First-principles data

low-density amorphous InGaZnO4 (5.24 g/cm³), O atom (bonded to 2 In and 1 Zn; to 2 In, 1 Ga and 1 Zn without the defect; 2.72 Å from the defect) at an O vacancy (charge +2; the missing O was bonded to 1 In, 1 Ga and 1 Zn; nearest metals Ga at 2.1 Å, In at 2.4 Å, Zn at 2.4 Å, Zn at 2.8 Å and In at 3.2 Å) / r²SCAN (remark: not checked against measurements; a learned potential made the glass; without the cell's charged background, about 0.2 eV higher per unit of positive charge; with the core hole its sign may differ) / initial-state O 1s core-level binding energy shift relative to the O average in the defect-free film: 0.16 eV / initial-state O 1s core-level binding energy shift relative to the same atom in the defect-free structure: 0.32 eV